DFT results

amorphous Al2O3, reaction Al-O + H2O → Al-OH + H-O of one molecule with one Al-O bond, at one 1.79 Å bond picked as typical, with the attacked Al bonded to 4 O, and the leaving O to 3 Al at angles of 125° and 134° to the bond / r2SCAN+rVV10 (remark: a learned potential made the glass; other bonds change too; the attacked bond doesn't fully break) / zero-point correction to the transition-state energy (relative to the free gas and the empty glass): 0.14 eV / zero-point correction to the reaction energy (from the free gas and the empty glass): 0.15 eV